DFT results

Sn in Ge(001) at +1% strain under Cl at Δμ = −0.35 eV | LDA | clearing potential Δμ<sub>clear</sub>: -0.902 eV | averaged surface stress: 0.0379 N/m | distance in chemical potential to a phase boundary: 0.21 eV | ΔE<sub>seg</sub>: -0.200 eV
Sn in Si(001) at +4% strain under Br at Δμ = −0.29 eV | r2SCAN | clearing potential Δμ<sub>clear</sub>: -1.12 eV | distance in chemical potential to a phase boundary: 0.78 eV | ΔE<sub>seg</sub>: -0.175 eV